Calculated properties

At the r²SCAN+U level, trigonal Ba₃BiFe₂O₉ [P-3m1] shows a net magnetic moment of 0.0 μB/atom.
According to DFT-r2SCAN, Sr(BF4)3 [P63/m] has a net magnetic moment of 0.1 μB/atom.
At the DFT-r2SCAN level, Cs2LaGdO4 [P-3m1] shows a net magnetic moment of 0.0 μB/atom.
According to DFT-r2SCAN, tetragonal K₂TaF₆ [P4₂/mnm] has a net magnetic moment of 0.1 μB/atom.